- gold titanium nitride (AuTi₄N₃) in P6₃/mmc: DFT (r2SCAN) ε_2^inter(3 eV) 8.2, ε_2^inter(5 eV) 7.9
- C₁₅H₁₀ClN₃O₅ in P1̄: r2SCAN+rVV10 per-atom electron population of the occupied C(2p) states 2.6, barycentre of the filled part of the C 2p band referenced to the valence band edge E_v -5.67 eV, per-atom electron population of the occupied H(1s) states 0.6, barycentre of the filled part of the H 1s band referenced to the valence band edge E_v -6.61 eV, per-atom electron population of the occupied O(2p) states 4.4, barycentre of the filled part of the O 2p band referenced to the valence band edge E_v -4.65 eV